Calculated properties

compound; symmetry; case; theory; nearest-neighbor distance of Re in the bulk [Å]; Lowdin charge of Re, bulk [e]
Mo; Im-3m; Re replacing Mo at a ⟨100⟩ dislocation of edge character, b = ⟨100⟩, ξ ∥ ⟨011⟩, (011) glide plane, defect repeated periodically every 8.9 Å along the line; DFT-PBEsol; 2.71; 0.18